## monoclinic Na₄H₂O₂BrCl (Pm)
GGA-PBEsol results
volume: 15.8 Å³/atom